Simulation summary

AlGeLaPb (P3m1) by LDA => average DOS within approximately ±0.4 eV of the Fermi level 0.418 states/eV per atom, mixing energy relative to LaAlGe₂ and LaAlPb₂ in the P3̄m1 structure 51.13 meV per atom
Cd₃LaMgSr₃ (I4/mmm) by vdW-DF-cx => average DOS within approximately ±0.4 eV of the Fermi level 0.801 states/eV per atom
C₇Si₆Ta (R3m) by HSE (remark: doubtful: the average over energy may be far from the value at the Fermi level itself, and can even change the other way) => average DOS within approximately ±0.4 eV of the Fermi level 0.114 states/eV per atom
Ba2Mg4InGa3 (P-4m2), Zn substituting for In, 1 in 4 by r²SCAN => average DOS within approximately ±0.4 eV of the Fermi level 0.598 states/eV per atom